MgY2Rh4P3 (space group C222, No. 21), Lu substitutional on Y, 1 in every 6 substituted by HSE06 → mean density of states in a window of roughly ±0.4 eV centred on EF 0.290 states/eV per atom
La4GeAs2 (space group I-42d, No. 122) by LDA → mean density of states in a window of roughly ±0.4 eV centred on EF 0.779 states/eV per atom